Computed values

Q: What does DFT-r2SCAN give for the point defect B_O in orthorhombic PbZrO3 (on the 4f site with 2 Zr neighbours at a mean 2.05 Å) (remark: this charge state isn't settled)?
A: The shortest B–Zr separation, defect charge -5 is 2.34 Å and the boron displacement from the lattice site in the -5 charge state is 0.12 Å.